According to ωB97M-V/SMD//B3LYP-D4 with no outer waters, aqueous [B(C2H4NO2)(OH)3]⁻ (tetrahedral, singlet, ligand bound by 1 amine N; ligand, in any protonation state: glycinate) has an intrinsic atomic orbital charge on B of 0.89 e, an intrinsic atomic orbital charge on the glycinate ligand of -0.56 e, a mean intrinsic atomic orbital charge per hydroxide ligand of -0.44 e and an intrinsic atomic orbital charge on the most positive H of 0.393 e.